First-principles data

| Formula | System | Method | Remark | Result |
|---|---|---|---|---|
| gaseous Me2SO2 | name: dimethyl sulfone | r2SCAN-D4//ωB97X-D3(BJ) | not checked against measurements; the ion is at best metastable; a dipole-bound anion wouldn't show in this basis | adiabatic electron affinity for forming the anion as weakly bound fragments -0.35 eV |
| gaseous Hf(NEtMe)2 | name: bis(ethylmethylamido)hafnium | PBE0-D3(BJ)//ωB97X-D3(BJ) | not checked against measurements; more diffuse functions might bind the anion more | adiabatic electron affinity EA_ad 0.16 eV; negative-ion vertical detachment energy 0.31 eV |
| gaseous InBr2(py) | name: dibromo(pyridine)indium | ωB97M-V//ωB97X-D3(BJ) | not checked against measurements | adiabatic electron affinity for forming the anion as weakly bound fragments 2.72 eV |
| gaseous Hf(NMe2)2(NEtMe) | name: bis(dimethylamido)(ethylmethylamido)hafnium | r2SCAN-D4//ωB97X-D3(BJ) | not checked against measurements; more diffuse functions might bind the anion more | adiabatic electron affinity EA_ad 0.07 eV; negative-ion vertical detachment energy 0.14 eV |